First-principles data

At the r2SCAN on r2SCAN+rVV10 geometries level, a surface Ru atom (bonded to 9 Ru, and to Se of the adsorbate; level with the adsorbate-free surface's top heavy atom) beside reacted H2Se (split into Se (on Ru) and 2 × H (on Ru)) on clean Ru(0001) surface (coverage 0.99 × 10¹⁴ cm⁻²) (remark: other products may be lower) shows a Bader atomic charge q(Ru) in the electronic ground state of 0.01 e and a QTAIM charge of Ru in the presence of the core hole, including the hole's charge of -0.28 e. According to transition-state theory on rev-vdW-DF2//r2SCAN+rVV10, MoOCl4 adsorbed on bare Cu(100) (1.01 nm² cell, gas at 10 Pa) (remark: this method missed its lab check on desorption; a structure isn't fully relaxed) has a log10 of the equilibrium fractional coverage of the molecular (non-dissociated) precursor state at 250 °C, ignoring its reactions of 0.0. According to r2SCAN-D4/SMD//B3LYP-D4, the reaction of H<sub>2</sub>O<sub>2</sub> with TaO(OH)<sub>2</sub>–OTaO(OH)<sub>2</sub> (model compound for Ta<sub>2</sub>O<sub>5</sub>) in water that cleaves the Ta–O linkage but not the reagent's O–O bond (1 M etchant, 3 more waters treated explicitly, bond from the metal to the incoming group forms first) (remark: this method missed its lab check; includes the metal's uptake of water; the metal may hold too few waters; forms with a further bridge, which can be much lower, were left out) has a complexation free energy at 25 °C (reactant complex minus separated reactants) of -71.0 kJ mol⁻¹, a first transition-state free energy referenced to the reactants at infinite separation (tantalum–oxygen bond formation, 25 °C) of -51.0 kJ mol⁻¹, a G(first intermediate) − G(separated reactants) at 25 °C (intermediate with the bond intact and a new non-water group on the metal) of -60.3 kJ mol⁻¹, a ΔG(separated reactants → Int2) at 25 °C, with the bond still intact and a new ligand other than water on the metal of -87.0 kJ mol⁻¹, a third transition-state free energy at 25 °C for tantalum–oxygen bond formation with hydrogen transfer, referenced to infinitely separated reactants of -57.4 kJ mol⁻¹ and a G<sub>rel</sub> of intermediate 3 (bond intact, new non-H2O ligand on metal, zero at separated reactants, 25 °C) of -116.5 kJ mol⁻¹. At the a mean-field microkinetic model on r2SCAN+rVV10//rev-vdW-DF2 (worse than guessing on published processes) level, the thermal ALD cycle Mo(CO)₆ / purge / NH₃ / purge for Mo on Mo(110) (doses: 10 Pa for 2 s then 100 Pa for 10 s, with 5 s purges) (remark: this model missed its lab check; the model has no sink for the precursor's carbon, so any that stays limits growth; saturation is unsure, as dense layers rebuild the surface; unlimited, CVD-like growth from an endless supply of gas, with solid C favoured) shows a net Mo gain per ALD cycle at a substrate temperature of 200 °C of 5.0 atoms/nm² and a net Mo gain per ALD cycle at a substrate temperature of 300 °C of 890 atoms/nm². At the r2SCAN-D4//ωB97X-D3(BJ) level, gaseous RhOI (name: iodooxorhodium) (remark: not checked against measurements; a ground state's spin is unsure) shows an adiabatic IE of 8.92 eV. According to LAK on r2SCAN geometries, an O atom (bonded to 3 In and 1 Zn; 3.26 Å from the defect) at interstitial H (charge -1; as a hydroxyl; nearest metals In at 2.7 Å, In at 2.8 Å, In at 2.8 Å, In at 2.8 Å and In at 2.9 Å) in amorphous ternary oxide containing indium and zinc in a mole ratio of 5 to 1 (remark: such values missed their lab check; a learned potential made the glass; metals trap two of the electrons, and in HSE06 such forms are almost never as stable as charge +1; includes a lasting rearrangement of the glass) has a nuclear quadrupole coupling constant C_Q of ¹⁷O of 2.82 MHz. According to RPBE//rev-vdW-DF2, the process MoO<sub>2</sub>(NH<sub>3</sub>)Br(a) → MoO<sub>2</sub>(HBr)(NH<sub>2</sub>)(a) on a β-Mo<sub>2</sub>N(001) slab terminated by Mo/N (remark: only an estimate, as no saddle converged) has an energy barrier for the surface reaction from the adsorbed initial state of 3.87 eV. At the r2SCAN ΔSCF on r2SCAN+rVV10 geometries level, an N atom (in C6H18N3Sn; bonded to 2 C and Sn; one of 2 alike) of reacted Sn(NMe2)4 (split into C6H18N3Sn (on Al and Ru) and C2H6N (on Al and Ru)) on clean (110) surface of RuAl (coverage 1.00 × 10¹⁴ cm⁻²) (remark: its lab check passed, but had no case like this; other products may be lower) shows a N 1s binding energy (referenced to the Fermi level, calibrated to one measured line) of 397.62 eV.